Simulation summary

* Mg2Rh5InSi2 (P4/mbm): DFT-r2SCAN σ_abs/V for a small spherical nanoparticle in water at λ = 400–700 nm 21 μm²/μm³, σ_abs/V for a small spherical nanoparticle in water at λ = 700–1350 nm 5.5 μm²/μm³
* Ba3Rh4Ga4 (I-43m): DFT-r2SCAN gallium electric field gradient (V_zz) -10.1 ×10²¹ V/m², Ga-site field-gradient asymmetry parameter 0.00, Ga quadrupolar coupling constant C_Q (absolute value) 41.7 MHz, highest-frequency Ga NQR line 20.8 MHz
* LiHgPO4 (P-42_1m): DFT-r2SCAN electron density-of-states effective mass 0.44 m_0, effective density of states in the conduction band at 300 K 7.4e+18 per cm³, splitting between the lowest and second-lowest conduction bands 1.28 eV, effective mass of a hole (m*_h) 1.8 m_0, hole density-of-states effective mass 8.0 m_0, effective density of states in the valence band at 300 K 5.6e+20 per cm³
* TiRh3Zn2 (P4/mmm): DFT-r2SCAN real part of the dielectric constant at a wavelength of 633 nm 3.2, imaginary relative permittivity (2nk) at 633 nm 19
* BaCuN (P42/mmc): DFT-r2SCAN ε_2^inter(0.5 eV) 1.9, ε_2^inter(0.75 eV) 2.3, ε_2^inter(1 eV) 2.8, ε_2^inter(1.25 eV) 3.9, ε_2^inter(1.5 eV) 3.7, ε_2^inter(2 eV) 6.3
* Hf5Ge3P (P63/mcm): DFT-r2SCAN L* value 77, a* -4, yellowness (b*) 3, chroma (C*_ab) 5
* CaPtGa2Al (Imm2): DFT-r2SCAN V/N 19.2 Å³/atom
* V5Ge (Cmmm): DFT-r2SCAN plasma energy 3.01 eV, RMS Fermi velocity 2.42 ×10⁵ m/s, resistivity–mean free path product (ρλ) 14.7 ×10⁻¹⁶ Ω m², minimum plasma frequency 2.51 eV, maximum Drude plasma frequency 3.74 eV, resistivity scaling figure of merit ρλ for the best axis 9.36 ×10⁻¹⁶ Ω m²